First-principles data

LaCoGeN [P4/nmm, #129]
functional: PET-OMat-S (machine-learned potential)
lowest Γ-point phonon frequency excluding acoustic modes (imaginary reported as negative): 94.74 cm⁻¹

Cs2BaF4 [I4/mmm]
functional: DFT-PBEsol
remark: without LO-TO splitting
highest Γ-point phonon frequency: 322 cm⁻¹

MgLa3N (magnesium lanthanum nitride) [Pmmm, #47], (010) in-plane biaxial strain of -2%
functional: DFT-PBEsol
cell volume per atom: 26.1 A^3/atom

W2Nb2C3 (tungsten niobium carbide) [C2/m, #12], cell parameters taken from Ta2Nb2C3
functional: PBEsol+DMFT
largest long-lived d-shell local moment in the paramagnetic state: 0.039 μ_B
largest instantaneous d-electron local moment: 1.681 μ_B
ratio of the quasiparticle effective mass to the band mass: 1.036

InGaAlS3 [Cm]
functional: r2SCAN+D3(BJ)
harmonic mean of the directional hole effective masses: 1.022 m0

Ti4CrS4 (titanium chromium sulfide) [I4/m, #87]
functional: DFT-r2SCAN
calculated electronic band gap: 0.00 eV

W-Ta-Ni compound W5TaNi2 [P-4m2, #115]
functional: HSEsol
calculated electronic band gap: 0.00 eV

cubic NaNbO3, at a pressure of 4 GPa
functional: HSE06+BSE
lowest direct exciton binding energy: 0.301 eV
excitation energy of the lowest-lying bright excitonic state: 3.568 eV
589 nm refractive index with excitonic contributions included: 2.475

CsAsCl6 [R-3m, #166]
functional: DFT-PBEsol
remark: without LO-TO splitting
highest Γ-point phonon frequency: 330 cm⁻¹

W2TiS2Se4 [P3m1, #156], -3.6% strain along the [11-20] axis, no transverse cell relaxation
functional: r2SCAN+rVV10
DOS within ~0.2 eV of EF: 0.228 states/eV per atom

FrKNaSb (francium potassium sodium antimonide) [P-3m1, #164]
functional: DFT-HSE06
elastic constant C33: 5.79 GPa
elastic constant C44: 6.66 GPa
Poisson's ratio (Voigt–Reuss–Hill average): 0.201
polycrystalline longitudinal sound velocity: 2.091 km/s
transverse wave speed cT in a polycrystalline solid: 1.279 km/s
ΘD (elastic): 118.8 K

Hg3Zn3SeTe5 [P3m1, #156]
functional: DFT-r2SCAN
theoretical density: 6.762 g/cm3
mean NN distance: 2.684 angstrom
unit cell dimension a: 4.421 angstrom
lattice parameter c: 21.98 angstrom
average distance from the Hg site to its 4 nearest neighbors: 2.802 angstrom

ZrS3 (zirconium sulfide) [Cmcm, #63]
functional: rMS-RPBEl
conduction-band effective mass: 0.73 m0

HfFe4Co [F-43m]
functional: DFT-PBEsol
elastic constant C44: 103.0 GPa
largest on-site spin moment: 1.805 μ_B
Poisson's ratio (Voigt–Reuss–Hill average): 0.290
polycrystalline longitudinal sound velocity: 5.410 km/s
transverse wave speed cT in a polycrystalline solid: 2.941 km/s
ΘD (elastic): 423.3 K

Co-Ag-Ni compound Co2AgNi [P4/mmm, #123]
functional: EAM (force field)
lowest Γ-point phonon frequency excluding acoustic modes (imaginary reported as negative): 129.6 cm⁻¹

Sr2FeMoO6 (strontium iron molybdenum oxide) [P4/mmm, #123], ordered P4/mmm structure with 33% unlike-atom pairs
functional: PBEsol+DMFT
largest long-lived d-shell local moment in the paramagnetic state: 4.282 μ_B
largest instantaneous d-electron local moment: 4.368 μ_B

Au-Pd-In compound Au2PdIn [I4/mmm, #139]
functional: SevenNet-l3i5 (machine-learned potential)
heat of formation: -0.29 eV per atom

Mn-Fe-Co compound Mn2Fe5Co [Imm2, #44]
functional: MEAM (force field)
cell volume per atom: 11.8 A^3/atom

Ca6Al2O (calcium aluminum oxide) [Fm-3m, #225], cell parameters taken from Ca6In2O
functional: r2SCAN+D3(BJ)-ATM
DOS within ~0.2 eV of EF: 1.010 states/eV per atom

RuRhP [F-43m]
functional: DFT-r2SCAN
bulk modulus K: 253 GPa

Fe2GaC (iron gallium carbide) [P63/mmc, #194]
functional: SevenNet-0 (machine-learned potential)
remark: not the ground state
lowest Γ-point phonon frequency excluding acoustic modes (imaginary reported as negative): 47.63 cm⁻¹

Na2IrF6 [P-31m]
functional: r2SCAN+rVV10
magnetization M: 0.11 μ_B/atom

Rb2SnSb2 [Ibam]
functional: rVV10
remark: doubtful: it includes the strain energy of another functional's geometry
heat of formation: -0.35 eV per atom

ScGa3Al3N7 (scandium gallium aluminum nitride) [Cm, #8]
functional: DFT-r2SCAN
cell volume per atom: 11.4 A^3/atom